First-principles data

| Formula | System | Method | Remark | Initial-state O 1s binding-energy shift (relative to its element's mean in the defect-free film) [eV] | Initial-state O 1s binding-energy shift (relative to the same atom without the defect) [eV] |
|---|---|---|---|---|---|
| a-InGaZnO4 | O atom (bonded to 1 In, 1 Ga and 1 Zn; 3.69 Å from the defect) at interstitial H (charge +1; as a hydroxyl; nearest metals Zn at 2.3 Å, Zn at 2.4 Å, Zn at 2.5 Å, In at 2.5 Å and In at 2.7 Å) | r²SCAN | not checked against measurements; a learned potential made the glass; without the cell's charged background, about 0.2 eV higher per unit of positive charge; with the core hole its sign may differ | -0.37 | 0.06 |
| amorphous In-Ga-Zn oxide (In:Ga:Zn = 5:1:3) | O atom (bonded to 3 In and 1 Zn; 2.53 Å from the defect) at an O vacancy holding two H (charge 0; as two H on metals; the missing O was bonded to 3 In and 1 Zn; nearest metals In at 2.0 Å, In at 2.5 Å, Zn at 2.5 Å, In at 2.7 Å and In at 2.8 Å) | r²SCAN | not checked against measurements; a learned potential made the glass; includes a lasting rearrangement of the glass; with the core hole its sign may differ | 0.22 | 0.28 |